DFT results

wurtzite SZn (P6_3mc, hexagonal), wurtzite input cell by PET-OMAD-S (machine-learned potential) → energy per atom referenced to form 1 in space group R3m 1.59 meV/atom